Simulation summary

| Formula | Symmetry | Theory | Shear elastic modulus [GPa] | Young's modulus of elasticity [GPa] |
|---|---|---|---|---|
| Mo12Al12O35N | Cm, No. 8 | r2SCAN+U | 61 | 158 |